Computed values

Task: estimate the r2SCAN+rVV10 result for the (110) face of MnNiSn (F-43m, No. 216) (slab thickness = 10.2 Å).
Answer: surface energy 1.53 J/m²

Q: What does r2SCAN give for the (110) surface of Y2ScAg (P4/mmm) (4.9 Å film)?
A: The surface energy is 0.92 J/m².

Task: estimate the HSEsol result for the (101) face of W4Ir5Zn (P4/mmm, No. 123) (slab thickness = 11.0 Å) (remark: doubtful: it includes the strain energy of another functional's geometry).
Answer: surface energy 3.68 J/m²

Task: estimate the CHGNet 0.3.0 (machine-learned potential) result for the (111) face of Co3Ni (Pm-3m, No. 221) (slab thickness = 10.0 Å).
Answer: surface energy 1.45 J/m²

Q: What does r2SCAN give for the (11-20) face of ScPdGa (P-6m2, No. 187) (slab thickness = 13.1 Å)?
A: The surface energy is 1.64 J/m².

Q: What does r2SCAN give for the (11-20) face of HgPbO3 (R-3, No. 148) (slab thickness = 5.8 Å)?
A: The surface energy is 0.61 J/m².

Task: estimate the r2SCAN result for the (11-20) face of Rh3Cu (R-3m, No. 166) (slab thickness = 5.3 Å).
Answer: surface energy 2.55 J/m²

Q: What does r2SCAN give for the (100) surface of Ag4Cu3 (I4mm) (5.6 Å film) (remark: doubtful: the cells may differ in a second way, such as a distortion that only some of them made, so their differences needn't come from the stated change)?
A: The surface energy is 1.17 J/m².

Task: estimate the r2SCAN result for the (110) face of MgHg2SSe2 (Cmc21, No. 36) (slab thickness = 12.6 Å).
Answer: surface energy 0.35 J/m²

Q: What does PET-OMAD-S (machine-learned potential) give for the (10-10) surface of In2S3 (R-3c) (3.8 Å film)?
A: The surface energy is 0.23 J/m².

Task: estimate the PBEsol result for the (110) face of BeCdO2 (I-42d, No. 122) (slab thickness = 8.2 Å).
Answer: surface energy 1.03 J/m²

Q: What does HSE06 give for the (11-20) face of ZnWN2 (P63/mmc, No. 194) (slab thickness = 7.2 Å)?
A: The surface energy is 2.81 J/m².

Task: estimate the WC result for the (0001) surface of ZrZn3 (P63/mmc) (8.6 Å film) (remark: doubtful: it includes the strain energy of another functional's geometry).
Answer: surface energy 1.60 J/m²

Task: estimate the r2SCAN result for the (11-20) face of BaGeAs (P-6m2, No. 187) (slab thickness = 4.6 Å).
Answer: surface energy 0.39 J/m²

Q: What does HSE06 give for the (010) face of Ti2HfMoC4 (C2/m, No. 12) (slab thickness = 6.2 Å) (remark: doubtful: it includes the strain energy of another functional's geometry)?
A: The surface energy is 3.33 J/m².

Q: What does HSE06 give for the (10-11) surface of La2PtAl6Si4 (R-3m) (10.8 Å film) (remark: doubtful: it includes the strain energy of another functional's geometry)?
A: The surface energy is 1.21 J/m².